Crystal	Symmetry	System	Theory	Result
monoclinic Ca₂P₂S₆	#14	sulfur-site nitrogen (NS), 4e Wyckoff site, (x, y, z) = (0.08, 0.19, 0.93)	hybrid DFT (HSE06)	E(1+/0) - E_VBM 0.68 eV; E_CBM - E(1+/0) 3.54 eV; E(0/1−) - E_VBM 1.11 eV; E_CBM - E(0/1−) 3.12 eV
Si	-	substitutional zinc dopant next to nickel in an interstitial position (Zn_Si–Niᵢ)	hybrid DFT (HSE06)	Eb for p-type limit, EF = Ev (energy cost of separating the pair) 1.11 eV; Eb for EF = Ev + Eg/2 (energy cost of separating the pair) 0.86 eV; Eb for n-type limit, EF = Ec (energy cost of separating the pair) 0.29 eV; Eb for neutral defects (energy cost of separating the pair) 1.11 eV